Compound  Space group  Case  Functional  Remark  Result
α-cristobalite SiO2(101) surface with 2.4 trimethylsiloxy and 2.4 OH groups per nm²  -  band of the umbrella of CH3 bonded to Si (12 modes per cell), 1.6 nm² cell  rev-vdW-DF2  such values missed their lab check in r2SCAN+rVV10; one of several forms of this termination  intensity-weighted average harmonic wavenumber 1236 cm-1
the reaction MoO2Cl2* + Si* → MoO2Cl* + SiCl* on Mo(321)  -  -  r²SCAN+rVV10//rev-vdW-DF2  the same calculation in rev-vdW-DF2 missed its lab check  activation barrier with respect to the separately adsorbed reactants 1.17 eV
180° domain wall on (100) in ferroelectric orthorhombic Pca2_1 Hf0.5Zr0.5O2 with La substituted for Hf at the wall  -  with the tetragonal pattern reversed and the polar layers in register, cations ordered in planes that alternate along c, charge -1, defect at (0, 0, 0) of the non-polar parent's cell, one defect per 51 Å² of wall  r²SCAN+rVV10  not checked against measurements; the wall slides freely from some places; uncorrected for its images' field, which can attract the wall  defect–domain-wall binding energy (positive = attractive) 0.379 eV
O-site-doped ZnO (P63mc, [I]/([I]+[O]) = 6.25%, N_I = 2.6×10²¹ cm⁻³)  -  periodic array of neutral dopants, at the undoped r2SCAN lattice, no spin-orbit coupling  TASK on r²SCAN geometries  not checked against measurements  number of free electrons per dopant atom 1
cadmium telluride CdTe  F-43m  O_Te at the (111) CTB, a rotation twin, charge 0  r2SCAN  -  Bader charge of O at the site nearest the fault plane -1.20 e; d_NN(O), site closest to fault plane 2.282 Å; Bader charge of O far from the fault -1.19 e; d_NN(O) far from the fault 2.279 Å; relaxation volume far from the fault -53.2 Å^3
the gas-phase dissociation iBu → iPr + CH2  -  parent molecule: isobutyl radical  PBE0-D3(BJ)//ωB97X-D3(BJ)  not checked against measurements  ΔE_diss(0 K) 4.01 eV
polar orthorhombic (Pca2_1) ZrO2, Sn on 6.25% of cation sites, uncompensated O vacancies on 1.56% of O sites  -  stress-free, one quasi-random Zr30Sn2O63 cell, single domain, axis 1 the long one and 3 along the polarization as counted from fluorite  HSE06  not checked against measurements  d33 piezoelectric coefficient -1.4 pm/V; d31 piezoelectric coefficient -6.4 pm/V; d32 piezoelectric coefficient -2.9 pm/V; d15 piezoelectric coefficient -6.1 pm/V; d24 piezoelectric coefficient 7.1 pm/V; effective thin-film piezoelectric constant d33,f, clamped in plane, along c -3.70 pm/V
a Ga dangling bond (backed by three N) near the interface of SiO2 on the polar faces of Al0.25Ga0.75N  -  0.6 Å into the Al0.25Ga0.75N from interface 1, the metal face, (0001), of Al0.25Ga0.75N against SiO2, total charge 0, reaction: Ga• + HCl → Ga-Cl + H  LC-ωPBE  one path at one site in one model; the released atom ends up bonded, not free; an end point may not be fully relaxed; may include a change elsewhere in the stack; the path dips below its start; not checked against measurements  ΔE_IS vs. DB⁰ + HCl(g) 0.57 eV
monoclinic ZrO2(001) after fluorination, with 7.5 F atoms/nm² in bridge sites  -  -  HSE06 ΔSCF on r²SCAN+rVV10 geometries  its lab check passed, but had no case like this; its calibration, in a metal, may not carry over  bulk-like Zr 3d5/2 binding energy at about 5 Å depth (vacuum-level reference, calibrated using one measured line) 187.83 eV
amorphous indium-gallium oxide (1:1 In:Ga)  -  O atom (bonded to 2 In and 2 Ga; 3.34 Å from the defect) at an O vacancy (charge +2; the missing O was bonded to 1 In and 2 Ga; nearest metals Ga at 2.3 Å, Ga at 2.3 Å, Ga at 2.6 Å, Ga at 2.8 Å and In at 3.1 Å)  r2SCAN  such values missed their lab check; a learned potential made the glass  C_Q(¹⁷O) -2.97 MHz; quadrupolar asymmetry parameter η_Q 0.81
tantalum nitride Ta2N  P-31m  Ti_i center  RPBE on r²SCAN geometries  not checked against measurements; a lower, disordered structure isn't counted  E_sol(Ti) vs. bulk Ti 6.75 eV
otherwise clean InP(001)-2×4 with mixed dimers  -  reaction H2(g) + CH3* → H* + CH4(g) (exchange with a surface group; the molecule's H atom bonds to the surface group's C atom, and the rest of the molecule stays on the surface) at a surface In atom, a neighbouring P bears H, 2.77 nm² cell  HSE06-D3(BJ)//r²SCAN+rVV10  not checked against measurements  surface reaction barrier from the adsorbed reactant, E_act 1.83 eV; apparent barrier referenced to separated reactants 1.75 eV; reverse barrier from the adsorbed products 2.40 eV